First-principles data

compound & symmetry & system & functional & E_surf [J/m²] \\
\hline
Ni2CrWO8(101) surface & Pmma, No. 51 & - & r²SCAN & 0.6 \\
Li4Ag2Te3(01-12) surface & P-3m1, No. 164 & - & r2SCAN+D4 & 0.4 \\
Sr2Al & C2/m & (201) surface & r²SCAN & 0.4 \\
Cs2W6Br3Cl11(0001) surface & R3, No. 146 & - & r²SCAN & 0.1 \\
InSn2Cl5 & I4/mcm & (213) surface & r2SCAN+rVV10 & 0.3 \\
Ca3YO4(105) surface & I4/mmm, No. 139 & - & PBEsol & 1.0 \\
BeGaBO4(11-20) surface & R-3, No. 148 & - & r²SCAN & 1.0 \\
Dy3PbB & Pm-3m & (110) surface & r²SCAN & 1.2 \\